* LaAgGeTe3 (P2_1/m), neutral vacancy on the tellurium sublattice (next to 1 Ag, 2 Ge and 3 La), 24-site supercell: r2SCAN meta-GGA calculated largest gap near E_F 0.975 eV, calculated highest occupied to lowest unoccupied eigenvalue gap 0.975 eV
* Ta-V-Mo compound TaVMo, film, in (100) orientation,, ca. 8 Å thick, in the ordered crystal's own setting, outermost V sites occupied by Nb: GGA-PBEsol electronic density of states near the Fermi level (within about 0.2 eV) 0.881 states/eV per atom